First-principles data

Calculations on the (110) facet of tetragonal MoIr2Al (P4/mmm) (6.0 Å film) with rev-vdW-DF2 yield a DOS near EF (about ±0.2 eV) of 0.961 states/eV per atom.

With r2SCAN meta-GGA, we obtain for a neutral S vacancy (site 2 of 3) in orthorhombic TaMoS3Te (Imm2) (24-atom cell, from the pure elements) (remark: doubtful: it includes the strain energy of another functional's geometry) a defect formation enthalpy ΔHf of 3.3 eV.

Calculations on tetragonal Li2ClBr (P-4m2) with PBEsol+D3(BJ) yield a calculated largest energy gap near the Fermi level of 5.064 eV and a calculated energy of the lowest unoccupied state relative to the highest occupied state of 5.064 eV.

Calculations on the (10-10) facet of hexagonal CaZnIn (P-62m) (12.6 Å film) with vdW-DF2 yield a calculated bandgap energy of 0.0 eV.

Calculations on a neutral O vacancy (site 6 of 8) in Mg3In2SnO8 (Cm) (28-atom cell, from the pure elements) with GGA-PBEsol yield a defect formation enthalpy ΔHf of 3.6 eV.

With HLE16, we obtain for Pb incorporated on the Al sublattice in cubic AlVO4 (F-43m) (1 in 8) a net magnetic moment of the simulation cell (spin only) of 0.999 μ_B and a max. atomic spin moment ms of 0.203 μ_B.

With GGA-PBEsol, we obtain for trigonal FeCo3Ga2 (P-3m1) a unit cell dimension a of 3.990 Å and a cell length c of 9.814 Å.

With HSE06 hybrid DFT, we obtain for the (100) facet of orthorhombic Al2BP3 (Imm2) (3.6 Å film) a calculated bandgap energy of 2.7 eV.

With r2SCAN meta-GGA, we obtain for Te incorporated on the In sublattice in delafossite AgInO2 (R-3m) (1 in 7) a unit cell dimension a of 3.308 Å, a cell length c of 19.19 Å, a ⟨dNN⟩ (dopant site, 6-fold coordination) of 2.188 Å and an atomic volume change ΔΩ/Ω0 of 2.743 %.

Calculations on the (110) facet of tetragonal TiWN (I41md) (6.0 Å film) with rev-vdW-DF2 yield a workfunction of 3.8 eV.

Calculations on the (100) surface of Li2RaSiS4 (I-42m) (6.6 Å film) with N12 yield an IP of 5.6 eV.

Calculations on Pb incorporated on the Ti sublattice in rhombohedral Ti3AlC (R-3m) (1 in 21) with r2SCAN+SOC (remark: doubtful: it includes the strain energy of another functional's geometry) yield a substitutional energy of 5.1 eV.